Calculated properties

| Formula | Space group | Method | Result |
|---|---|---|---|
| V2BaAs2 | I4/mmm | DFT (r2SCAN) | magnitude of CQ(V) 0.880 MHz; highest ν_NQR(V) 0.189 MHz; main component Vzz of the EFG tensor at As 1.53 ×10²¹ V/m²; asymmetry parameter η of the As EFG tensor 0.00; magnitude of CQ(As) 11.5 MHz; highest ν_NQR(As) 5.75 MHz |
| TiBaTeO6 | P312 | DFT (r2SCAN) | magnitude of CQ(Ti) 6.83 MHz; highest ν_NQR(Ti) 1.46 MHz; main component Vzz of the EFG tensor at Te 0.005 ×10²¹ V/m²; asymmetry parameter η of the Te EFG tensor 0.00; main component Vzz of the EFG tensor at O 9.07 ×10²¹ V/m²; asymmetry parameter η of the O EFG tensor 0.13 |
| InAu4Mg | Cmmm | DFT (r2SCAN) | magnitude of CQ(In) 13.6 MHz; highest ν_NQR(In) 2.13 MHz |
| MoNb4Ti4 | I4/mmm | DFT (r2SCAN) | magnitude of CQ(Nb) 26.9 MHz; highest ν_NQR(Nb) 4.48 MHz; main component Vzz of the EFG tensor at Mo -1.74 ×10²¹ V/m²; asymmetry parameter η of the Mo EFG tensor 0.00; magnitude of CQ(Mo) 0.926 MHz; highest ν_NQR(Mo) 0.278 MHz |
| GaZr2P3O12 | R-3c | DFT (r2SCAN) | magnitude of CQ(Zr) 7.54 MHz; highest ν_NQR(Zr) 2.26 MHz; main component Vzz of the EFG tensor at P 0.39 ×10²¹ V/m²; asymmetry parameter η of the P EFG tensor 0.53 |
| GaTi4Sb | P4/mcc | DFT (r2SCAN) | magnitude of CQ(Ga) 27.5 MHz; highest ν_NQR(Ga) 13.7 MHz; main component Vzz of the EFG tensor at Sb 25.9 ×10²¹ V/m²; asymmetry parameter η of the Sb EFG tensor 0.00; magnitude of CQ(Sb) 340 MHz; highest ν_NQR(Sb) 102 MHz |
| NbHf2B6 | P6/mmm | DFT (r2SCAN) | magnitude of CQ(Nb) 43.5 MHz; highest ν_NQR(Nb) 7.26 MHz; main component Vzz of the EFG tensor at B -0.15 ×10²¹ V/m²; asymmetry parameter η of the B EFG tensor 0.02; magnitude of CQ(B) 0.147 MHz; highest ν_NQR(B) 0.073 MHz |
| Sr3Mg2Zn | P4/mmm | DFT (r2SCAN) | magnitude of CQ(Zn) 0.205 MHz; highest ν_NQR(Zn) 0.062 MHz |
| ThCu2Ba2S5 | C2/m | DFT (r2SCAN) | magnitude of CQ(Cu) 8.24 MHz; highest ν_NQR(Cu) 4.31 MHz; main component Vzz of the EFG tensor at Th 18.6 ×10²¹ V/m²; asymmetry parameter η of the Th EFG tensor 0.70; magnitude of CQ(Th) 1402 MHz; highest ν_NQR(Th) 390 MHz |
| SnGaAsO6 | P-31c | DFT (r2SCAN) | magnitude of CQ(O) 7.75 MHz; highest ν_NQR(O) 2.12 MHz |
| Al7CuBa2 | P-4m2 | DFT (r2SCAN) | magnitude of CQ(Cu) 7.35 MHz; highest ν_NQR(Cu) 3.68 MHz |
| Co2SrP2N | I4/mmm | DFT (r2SCAN) | magnitude of CQ(Co) 44.6 MHz; highest ν_NQR(Co) 9.56 MHz; main component Vzz of the EFG tensor at P 7.50 ×10²¹ V/m²; asymmetry parameter η of the P EFG tensor 0.00; main component Vzz of the EFG tensor at N 5.25 ×10²¹ V/m²; asymmetry parameter η of the N EFG tensor 0.00 |